Simulation summary

crystal & symmetry & case & theory & calculated band gap [eV] \\
\hline
orthorhombic HfNb₆C₂N₅ & #44 & at 12 GPa & r²SCAN & 0.0 \\
tetragonal PbCdF₄ & #123 & at 10 GPa & M06-HF & 11.8 \\
trigonal C₆H₁₀O₃ & #145 & at 6 GPa & HSE06+D3(BJ) & 6.2 \\
tetragonal HgF & #139 & - & GW (G0W0@r²SCAN) & 3.6 \\